Computed values

| compound | symmetry | system | method | remark | result |
|---|---|---|---|---|---|
| hexagonal Ru₃₆La₁₂Si₂₃C | P6̄m2, hexagonal | - | r2SCAN meta-GGA | - | formation energy -0.66 eV per atom |
| triclinic SiBAsO₆ | P1, triclinic | - | HSE06 hybrid DFT | - | computed minimum direct band gap 6.25 eV |
| hexagonal Sc₄As₃Se | P6̄m2, hexagonal | - | r2SCAN meta-GGA | - | rigidity modulus 60 GPa; modulus of elasticity 148 GPa |
| hexagonal Pt₈K₂Rb | P6₃/mmc, hexagonal | (101̄2) face | r2SCAN meta-GGA | - | surface energy σ 1.00 J/m^2 |
| Cr7IrTa8O32 | P-1 | - | r²SCAN+U | the magnetic order is undecided | magnetization M 0.06 μ_B/atom |
| rhombohedral AlAu₃O₂ | R3̄m, rhombohedral | - | r2SCAN meta-GGA | - | theoretical density 13.56 g/cm^3; cohesive energy (E_coh) 4.61 eV per atom; electronic DOS g(EF) 0.164 per eV per atom |
| orthorhombic FeOF | Pnma, orthorhombic | - | r²SCAN+U | - | mean atomic volume 12.0 A^3/atom |
| tetragonal Ga₄IrRbGe₂ | P4/mmm, tetragonal | - | r2SCAN meta-GGA | - | mean atomic volume 19.9 A^3/atom |